Task: estimate the HSE06 hybrid DFT result for F_i in β-Ga2O3 (remark: a lower state may be missing; the guest may have taken a host atom's site; the carriers may be the host's own; a charge may not be stable; this method missed its lab check).
Answer: most positive thermodynamically stable charge state 3 e

Q: What does harmonic transition-state theory on rev-vdW-DF2 give for the reaction Rh(acac)(CO)* → Rh(CO)* + acac* on Rh(111) (acac: acetylacetonate) (remark: this method missed its lab check on barriers)?
A: The lg(k_fwd/s⁻¹) at 200 °C is 3.5, the lg(k_fwd/s⁻¹) at 300 °C is 5.4, the lg(k_fwd/s⁻¹) at 400 °C is 6.6 and the log₁₀(k_−1/s⁻¹), reverse step, per site with θ = 1 for each reacting adsorbate, T = 300 °C is 9.7.